{"formula": "CsKLiInCl6", "sg": "P3m1, no. 156", "xc": "r2SCAN meta-GGA", "remark": "doubtful: the cell and its end members may not have kept one structure", "mixing energy relative to Cs2LiInCl6 and K2LiInCl6 in the P-3m1 structure [meV per atom]": 2.225}